When Zn$_2$CdMgS$_3$Se [Cm] is calculated with GGA-PBEsol, the longitudinal speed of sound in a polycrystal is 4.801 km/s, the transverse speed of sound in a polycrystal is 2.351 km/s and the elastic Debye temperature is 280.0 K. We ran AM05 on HfZr3Ir4As4 [P-43m] and found that its longitudinal speed of sound in a polycrystal is 4.844 km/s, its transverse speed of sound in a polycrystal is 2.439 km/s and its elastic Debye temperature is 306.9 K. We ran GGA-PBEsol on ZnAl$_3$P$_2$ [C2/m] and found that its longitudinal speed of sound in a polycrystal is 5.511 km/s, its transverse speed of sound in a polycrystal is 2.406 km/s and its elastic Debye temperature is 318.4 K. When Co2AlGe [P4/mmm] is calculated with GGA-PBEsol, the longitudinal speed of sound in a polycrystal is 6.360 km/s, the transverse speed of sound in a polycrystal is 3.385 km/s and the elastic Debye temperature is 499.8 K. We ran GGA-PBEsol on ZnRb$_2$F$_6$ [Fm$\bar{3}$m] and found that its longitudinal speed of sound in a polycrystal is 2.653 km/s, its transverse speed of sound in a polycrystal is 1.287 km/s and its elastic Debye temperature is 168.5 K. When AgNiIr$_{10}$ [I4/mmm] is calculated with GGA-PBEsol, the longitudinal speed of sound in a polycrystal is 5.268 km/s, the transverse speed of sound in a polycrystal is 2.980 km/s and the elastic Debye temperature is 409.6 K. When half-Heusler RhHfAs [F$\bar{4}$3m] is calculated with PET-OMat-S (machine-learned potential), the longitudinal speed of sound in a polycrystal is 4.479 km/s, the transverse speed of sound in a polycrystal is 2.242 km/s and the elastic Debye temperature is 282.1 K. When La3Zn3Si2Ge [R32] is calculated with HSE, the longitudinal speed of sound in a polycrystal is 5.183 km/s, the transverse speed of sound in a polycrystal is 3.223 km/s and the elastic Debye temperature is 372.5 K. We ran GGA-PBEsol on Lu$_4$Si$_3$GeS$_4$ [I$\bar{4}$2m] and found that its longitudinal speed of sound in a polycrystal is 4.958 km/s, its transverse speed of sound in a polycrystal is 2.926 km/s and its elastic Debye temperature is 365.4 K. We ran GGA-PBEsol on In$_4$Y$_3$LaO$_{12}$ [Pm] and found that its longitudinal speed of sound in a polycrystal is 5.878 km/s, its transverse speed of sound in a polycrystal is 2.898 km/s and its elastic Debye temperature is 410.9 K. We ran GGA-PBEsol on Al3P2As [C222] and found that its longitudinal speed of sound in a polycrystal is 7.016 km/s, its transverse speed of sound in a polycrystal is 3.915 km/s and its elastic Debye temperature is 468.7 K. When Mo$_2$VN$_3$ [R32] is calculated with r²SCAN, the longitudinal speed of sound in a polycrystal is 8.971 km/s, the transverse speed of sound in a polycrystal is 5.186 km/s and the elastic Debye temperature is 806.2 K. We ran PET-OMAD-S (machine-learned potential) on V2MoCr [Fm-3m] and found that its longitudinal speed of sound in a polycrystal is 5.876 km/s, its transverse speed of sound in a polycrystal is 2.459 km/s and its elastic Debye temperature is 352.3 K. We ran PET-OMAD-S (machine-learned potential) on AlHfSr$_2$O$_6$ [Fm$\bar{3}$m] and found that its longitudinal speed of sound in a polycrystal is 6.433 km/s, its transverse speed of sound in a polycrystal is 3.518 km/s and its elastic Debye temperature is 507.1 K. When Zr4PdAu [Cmmm] is calculated with GGA-PBEsol, the longitudinal speed of sound in a polycrystal is 4.526 km/s, the transverse speed of sound in a polycrystal is 2.144 km/s and the elastic Debye temperature is 264.6 K. When SiCO4 [C2221] is calculated with GGA-PBEsol, the longitudinal speed of sound in a polycrystal is 6.960 km/s, the transverse speed of sound in a polycrystal is 4.726 km/s and the elastic Debye temperature is 707.6 K.